First-principles data

HISS predicts that interstitial O near the interface of orthorhombic Hf0.5Zr0.5O2(100) on amorphous Al2O3 (4.4 Å into the amorphous Al2O3 from interface 1, bonded to 3 Al at charge 0, bonded to 3 Al at charge -2) (remark: one site in one model; shallow levels aren't counted; the defect moves or rebonds away from this site; its depth differs with its charge) has a stable charge with the Fermi level at the VBM of orthorhombic Hf0.5Zr0.5O2 of 0.00 e and a stable charge with the Fermi level at the CBM of orthorhombic Hf0.5Zr0.5O2 of -2 e.